Formula, Case, Functional, Remark, Specific resistance added to the clean boundary's [fΩ m²], Specific resistance [fΩ m²], Mean electron reflection probability [%], Landauer conductance per area [×10¹⁵ S/m²]
F at the Σ9 (114)[1-10] symmetric tilt grain boundary in bcc W, "interstitial, 4.69 solute atoms per nm²", PBEsol+SOC + Landauer transport, the same calculation in r2SCAN missed its lab check on pure metals' clean boundaries; the solute changed the boundary's structure; may not be converged, 0.31, 1.90, 60.6, 0.3180
Ru-decorated Σ7(321)/[1̄11] STGB in fcc-Ir, "substitutional at Ir site, 3.62 solute atoms/nm²", PBEsol + Landauer transport, the same calculation in r2SCAN missed its lab check on pure metals' clean boundaries; the solute hardly binds there; the solute's site lies off the boundary plane; may not be converged, 0.062, 0.785, 61.3, 0.7806